DFT results

We ran LDA+U on LiFeO6Cl (space group P312) (remark: doubtful) and found that its electron effective mass m* is 2.65 mₑ.